DFT results

DFT-PBE gives W2Cu (Fm-3m) a cell volume per atom of 16.4 Å³ per atom.
DFT-r2SCAN gives ZnCd5Te6 (P31m) (+2% biaxial strain in the (0001) plane) a cell volume per atom of 34.9 Å³ per atom.
PBE0 predicts that 3R-tungsten disulphide has a calculated min. direct gap of 3.152 eV. In experiments on it, the smallest direct gap is 2.06 eV (3R, 77 K, A exciton transition energy, exciton binding not added).
HSE06@PBE gives K2BaSnO4 (C2/m) (+3.6% biaxial strain in the (100) plane) a calculated min. direct gap of 3.161 eV.
PET-MAD-S 1.6 (machine-learned potential) predicts that Hg5S4Te (I-4m2) has a lowest optical phonon frequency at Γ (imaginary shown as negative) of 18.47 cm⁻¹.
DFT-PBE predicts that KFe2Hg9 (P6/mmm) has a ρ of 10.54 g/cc, an average distance from each atom to its closest neighbor of 2.915 Å, an a-axis length of 9.268 Å, a unit-cell parameter c of 4.142 Å and an average distance from the Fe site to its 9 nearest neighbors of 2.865 Å.
PET-OMat-S (machine-learned potential) predicts that OsPt2Ni (P4/mmm) has a Hill-averaged shear modulus GH of 107.2 GPa, a VRH Young's modulus of 282.9 GPa, a c11 of 352.6 GPa, a c12 of 218.8 GPa, a c13 of 206.1 GPa and a c33 of 383.1 GPa.
vdW-DF-C09 predicts that cubic RbCdCl3 (Pm-3m) has a calculated energy gap of 1.76 eV.
DFT-r2SCAN gives a two-dimensional structure of ZrPI (+3% biaxial strain in its plane) (remark: doubtful) an electron affinity (EA) of 4.76 eV.
GW (G0W0@PBE) gives KTlI2 (P-3m1) a calculated min. direct gap of 4.402 eV.
DFT-PBEsol gives fergusonite YNbO4 (C2/c) (+0.75% uniaxial strain along [001]) a longest Y–X distance (X = first-shell neighbor) of 2.394 Å and a mean strain normal to the load axis of -0.221 %.
PET-OMAD-S (machine-learned potential) predicts that Ga8As5Sb3 (Cm) (remark: without LO-TO splitting) has a highest optical phonon frequency at Γ of 256 cm⁻¹.
DFT-PBE predicts that LaNaOS (P4/nmm) has a formation energy from the elements of -2.27 eV/atom.
DFT-PBEsol predicts that Mg2GeZnO4 (Amm2) has a mh* (harmonic average over directions) of 2.179 m_e.
PET-MAD-S 1.6+D3(BJ) (machine-learned potential) predicts that wurtzite gallium(III) antimonide (+1.2% biaxial strain in the (0001) plane) has a cell volume per atom of 29.0 Å³ per atom.
PET-OMat-S (machine-learned potential) predicts that Ga2AlP2Sb (P3m1) has a formation energy from the elements of -0.31 eV/atom.